We ran GGA-PBE on a Ge_Si center (site 4 of 5) in monoclinic cobalt nickel silicide Co4NiSi10 [C2/m] (substituted fraction x = 1/30) and found that its N(E) within ~0.4 eV of E_F is 0.292 states/eV per atom.
When monoclinic W2Mo2Ge3Si5 [Pm] is calculated with GGA-PBEsol, the N(E) within ~0.4 eV of E_F is 0.169 states/eV per atom.
We ran vdW-DF-cx on a P_Se center in 1T-platinum diselenide (doped with 16.7% phosphorus) (remark: doubtful: the average over energy may be far from the value at the Fermi level itself, and can even change the other way) and found that its N(E) within ~0.4 eV of E_F is 0.245 states/eV per atom.
We ran rev-vdW-DF2 on a Vac_Te^0 center (site 3 of 5) in trigonal scandium gold gallium telluride Sc2AuGaTe5 [P3m1] (36-atom supercell) and found that its N(E) within ~0.4 eV of E_F is 0.343 states/eV per atom.